## VSnSe4, S_Se (next to 2 Sn and 1 V) in a sheet, 12.5% S
mBEEF results
remark: doubtful
work function φ: 6.10 eV

## YScSe2 (P-3m1), (10-10) surface, 9.9 Å film
r2SCAN+SOC results
work function φ: 3.45 eV

## Cu7Zn2, (10-10) film, about 12 Å thick
HSE06 results
remark: doubtful
work function φ: 4.50 eV

## LaY4Al5(110) surface (P4/mmm), 10.2 Å film
rev-vdW-DF2 results
work function φ: 3.37 eV

## HfMn2P2, slab model of the (100) surface, about 8 Å thick (on the ordered crystal's own axes), with Re for the outermost Mn
r2SCAN results
work function φ: 4.66 eV

## Pt3Al2(0001) surface (P6_3/mmc), 19.4 Å film
SOGGA results
work function φ: 4.86 eV

## SrRh2Zn2(100) surface (I4/mmm), 10.6 Å film
r2SCAN results
work function φ: 3.91 eV

## NbPdSi (Pnma), (010) surface, 3.7 Å film
optB88-vdW results
work function φ: 4.66 eV

## Ta8Nb3(110) surface (C2/m), 13.3 Å film
PBEsol results
work function φ: 4.18 eV

## Mg3PdGa2Al3(10-10) surface (P-62m), 11.9 Å film
rev-vdW-DF2 results
remark: doubtful
work function φ: 4.16 eV

## V2MoAu(101) surface (P4/nmm), 9.0 Å film
HSE06 results
work function φ: 4.05 eV

## Ca2In (Pnma), (010) surface, 10.6 Å film
r2SCAN results
work function φ: 3.09 eV

## Hf3Si (Pm-3m), (111) surface, 9.7 Å film
r2SCAN results
work function φ: 4.17 eV

## zirconium monotelluride, slab model of the (110) surface, about 10 Å thick, with S for the outermost Te
HISS results
work function φ: 3.45 eV

## Mn2Co3Al (Cmmm), (010) surface, 5.9 Å film
PBEsol results
work function φ: 4.98 eV

## NbWS2Se2 (C2/m), sheet, 2 layers
mTASK results
work function φ: 5.51 eV

## LaNiAgSi2 (P4/nmm), (100) surface, 4.2 Å film
HISS results
remark: doubtful
work function φ: 2.96 eV

## CoPtCu(100) surface (I4mm), 10.6 Å film
N12 results
work function φ: 4.41 eV

## VMo3, slab model of the (010) surface, about 9 Å thick ({110} on the underlying cubic axes), with Nb for the outermost V
PBEsol results
work function φ: 4.72 eV

## Ba3Ag2Zn4(110) surface (C2/m), 8.6 Å film
r2SCAN results
work function φ: 2.74 eV

## Y4ScS4 (I4/m), (101) surface, 9.1 Å film
PBEsol results
work function φ: 2.94 eV

## IrRh8(001) surface (I4/mmm), 3.8 Å film
LDA results
work function φ: 5.37 eV

## Sc2BiO2(101) surface (I4/mmm), 10.5 Å film
PBEsol results
work function φ: 2.79 eV

## Zr2Sn(100) surface (P4/nmm), 6.1 Å film
r2SCAN+rVV10 results
work function φ: 3.61 eV

## TiBi2 (Fddd), (010) surface, 10.1 Å film
mTASK results
work function φ: 3.73 eV

## Ti5Si (Cmmm), (100) surface, 3.9 Å film
BEEF-vdW results
work function φ: 3.86 eV

## SrPtZn(11-20) surface (P-6m2), 4.3 Å film
HSE06 results
work function φ: 2.86 eV

## MnRh2Ga(110) surface (Fm-3m), 4.2 Å film
r2SCAN+rVV10 results
work function φ: 4.73 eV

## TaPtSe3Te (Cm), ultrathin sheet, 4 layers
HSE06+D3(BJ) results
remark: doubtful
work function φ: 4.29 eV

## SrCuPtGe2 (I-4m2), (100) surface, 12.9 Å film
HSE06 results
work function φ: 3.68 eV

## ZrAuGa(11-20) surface (P-6m2), 4.3 Å film
PBEsol results
work function φ: 4.49 eV

## Au2Cu8Ge, slab model of the (100) surface, about 13 Å thick (on the ordered crystal's own axes), with Ag for the outermost Au
LDA results
work function φ: 5.02 eV